Simulation summary

CsRb$_2$YNb$_2$O$_8$ (P$\bar{3}$m1, #164); G₀W₀@r²SCAN (with r²SCAN's spin-orbit coupling added); theoretical lowest direct G₀W₀ quasiparticle gap including SOC 6.99 eV; smallest vertical gap minus band gap by single-shot GW including spin-orbit effects 0.08 eV
Ca$_2$NH (Fd$\bar{3}$m, #227); G₀W₀@r²SCAN; theoretical lowest direct G₀W₀ quasiparticle gap including SOC 2.91 eV; smallest vertical gap minus band gap by single-shot GW including spin-orbit effects 0.03 eV
CsK$_3$Ge$_9$ (I4mm, #107); G₀W₀@r²SCAN (with r²SCAN's spin-orbit coupling added); theoretical lowest direct G₀W₀ quasiparticle gap including SOC 2.14 eV; smallest vertical gap minus band gap by single-shot GW including spin-orbit effects 0.13 eV
BeGa$_5$SiBAs$_8$ (P$\bar{4}$2m, #111); G₀W₀@r²SCAN (with r²SCAN's spin-orbit coupling added); theoretical lowest direct G₀W₀ quasiparticle gap including SOC 1.67 eV; smallest vertical gap minus band gap by single-shot GW including spin-orbit effects 0.42 eV
ZnGa$_2$GeP$_4$ (P$\bar{4}$2m, #111); G₀W₀@r²SCAN (with r²SCAN's spin-orbit coupling added); theoretical lowest direct G₀W₀ quasiparticle gap including SOC 1.54 eV; smallest vertical gap minus band gap by single-shot GW including spin-orbit effects 0.35 eV
Ca$_4$Bi$_2$O$_9$ (P$\bar{3}$c1, #165); G₀W₀@r²SCAN (with r²SCAN's spin-orbit coupling added); theoretical lowest direct G₀W₀ quasiparticle gap including SOC 3.69 eV; smallest vertical gap minus band gap by single-shot GW including spin-orbit effects 0.07 eV
CsRb2LuNb2O8 (P-3m1); G₀W₀@r²SCAN (with r²SCAN's spin-orbit coupling added); theoretical lowest direct G₀W₀ quasiparticle gap including SOC 6.94 eV; smallest vertical gap minus band gap by single-shot GW including spin-orbit effects 0.08 eV
Na$_4$Sr$_4$ZrTiO$_{10}$ (P4, #75); G₀W₀@r²SCAN (with r²SCAN's spin-orbit coupling added); theoretical lowest direct G₀W₀ quasiparticle gap including SOC 6.18 eV; smallest vertical gap minus band gap by single-shot GW including spin-orbit effects 0.09 eV
Ba$_6$Y$_2$Ti$_4$O$_{17}$ (P6$_3$/mmc, #194); G₀W₀@r²SCAN (with r²SCAN's spin-orbit coupling added); theoretical lowest direct G₀W₀ quasiparticle gap including SOC 4.86 eV; smallest vertical gap minus band gap by single-shot GW including spin-orbit effects 0.00 eV
columbite-type SnO$_2$; G₀W₀@r²SCAN (with r²SCAN's spin-orbit coupling added); theoretical lowest direct G₀W₀ quasiparticle gap including SOC 3.60 eV; smallest vertical gap minus band gap by single-shot GW including spin-orbit effects 0.00 eV
SiN2 (Pa-3); G₀W₀@r²SCAN; theoretical lowest direct G₀W₀ quasiparticle gap including SOC 7.88 eV; smallest vertical gap minus band gap by single-shot GW including spin-orbit effects 0.62 eV
BaNb$_4$O$_{11}$ (P6$_3$22, #182); G₀W₀@r²SCAN (with r²SCAN's spin-orbit coupling added); theoretical lowest direct G₀W₀ quasiparticle gap including SOC 4.32 eV; smallest vertical gap minus band gap by single-shot GW including spin-orbit effects 0.19 eV
CaGeN$_2$ (I$\bar{4}$2d, #122); G₀W₀@r²SCAN (with r²SCAN's spin-orbit coupling added); theoretical lowest direct G₀W₀ quasiparticle gap including SOC 4.33 eV; smallest vertical gap minus band gap by single-shot GW including spin-orbit effects 0.00 eV
alpha-cristobalite SiO$_2$; G₀W₀@r²SCAN; theoretical lowest direct G₀W₀ quasiparticle gap including SOC 9.59 eV; smallest vertical gap minus band gap by single-shot GW including spin-orbit effects 0.00 eV
NaSi2N3 (P31); G₀W₀@r²SCAN; theoretical lowest direct G₀W₀ quasiparticle gap including SOC 5.22 eV; smallest vertical gap minus band gap by single-shot GW including spin-orbit effects 0.01 eV